Computed values

* CrIr3 (space group P63/mmc), neutral Ir vacancy, 24-atom cell: r2SCAN+rVV10 density of states within about 0.4 eV of the Fermi energy 0.788 states/eV per atom, spin polarization near E_F 26.34 %, total spin moment m_s of the cell 7.923 Bohr magnetons, maximum site-projected spin moment 2.454 Bohr magnetons
* Sc2AgGa intermetallic (space group Fm-3m, no. 225), platinum incorporated on the gallium sublattice, 1 in 8: HSE06 density of states within about 0.4 eV of the Fermi energy 0.463 states/eV per atom
* YOs2Si2 (yttrium osmium silicide) (space group I4/mmm, no. 139), neutral osmium self-interstitial, 25-atom cell: PBEsol density of states within about 0.4 eV of the Fermi energy 0.550 states/eV per atom
* Y2Au3AgGa4 intermetallic (space group P-4m2, no. 115), neutral gold-on-yttrium antisite defect, 30-atom cell: HISS density of states within about 0.4 eV of the Fermi energy 0.342 states/eV per atom
* Sc5SnSe4 (scandium tin selenide) (space group I4/m, no. 87): r²SCAN density of states within about 0.4 eV of the Fermi energy 0.521 states/eV per atom
* HfTi5N6 (hafnium titanium nitride) (space group P4/mmm, no. 123), carbon incorporated on the nitrogen sublattice (site 3 of 4), 1 in 24: r2SCAN+rVV10 density of states within about 0.4 eV of the Fermi energy 0.386 states/eV per atom
* HfOsP (hafnium osmium phosphide) (space group P31m, no. 157), neutral osmium-on-hafnium antisite defect, 27-atom cell: MS-B86bl density of states within about 0.4 eV of the Fermi energy 0.409 states/eV per atom
* VW3B8 (vanadium tungsten boride) (space group P6/mmm, no. 191): PBEsol density of states within about 0.4 eV of the Fermi energy 0.479 states/eV per atom, shear modulus (VRH average) 168.2 GPa, Hill-averaged Young's modulus 431.7 GPa, C11 613.1 GPa, C12 171.0 GPa, C13 251.6 GPa
* CaPd2In7 (space group I4/mmm), neutral In-on-Pd antisite, 30-atom cell: r2SCAN+SOC density of states within about 0.4 eV of the Fermi energy 0.327 states/eV per atom
* SrAu2AgZn2 intermetallic (space group P-3m1, no. 164): HSE06 (remark: doubtful) density of states within about 0.4 eV of the Fermi energy 0.355 states/eV per atom
* Te3As4 (space group R-3m, no. 166), neutral tellurium vacancy (6-fold site), 49-atom cell: r2SCAN+D3(BJ) density of states within about 0.4 eV of the Fermi energy 0.350 states/eV per atom
* Ag4Zn2Al intermetallic (space group Cmmm, no. 65), silicon incorporated on the aluminum sublattice, 1 in 4: r2SCAN+SOC (remark: doubtful) density of states within about 0.4 eV of the Fermi energy 0.251 states/eV per atom